Calculations on CrNb₂CN₂ (Immm, orthorhombic) (+3.6% (001) biaxial strain) with AM05 yield a net magnetic moment μ of 0.34 μB/atom.
Calculations on vanadium chromium ruthenium boride (V₅CrRu₁₀B₄) (P4/m, tetragonal) with PBE yield a net magnetic moment μ of 0.04 μB/atom.
Calculations on normal spinel nickel aluminate ([110] axis strained uniaxially by +1.5%) with PBEsol yield a net magnetic moment μ of 0.29 μB/atom.
Calculations on manganese titanate-II (-1.5% (0001) biaxial strain) with mBJ yield a net magnetic moment μ of 0.00 μB/atom.
Calculations on Fe₁₃Co₃ intermetallic (P4/mmm, tetragonal) with PBE yield a net magnetic moment μ of 2.32 μB/atom.
With PBE, we obtain for manganese telluride (P6₃/mmc, hexagonal) (remark: doubtful: it relaxed to a cell whose proportions differ from the given one's by over 8%) a net magnetic moment μ of 2.04 μB/atom.
Calculations on titanium bismuth aluminum oxide (TiBiAl₂O₆) (R3, rhombohedral) (lattice fixed to that of TiBiFe₂O₆) with WC yield a net magnetic moment μ of 0.10 μB/atom.
With SCAN, we obtain for CoCuAl₂ intermetallic (P4/mmm, tetragonal) a net magnetic moment μ of 0.15 μB/atom.